Simulation summary

1. MnMg<sub>2</sub>As<sub>2</sub>O<sub>8</sub> (P-1, no. 2): PBEsol+SOC total magnetic moment per atom 0.38 μB per atom
2. Pt<sub>2</sub>Fe (I4<sub>1</sub>/amd, no. 141), spins ferromagnetic: PBEsol total magnetic moment per atom 1.20 μB per atom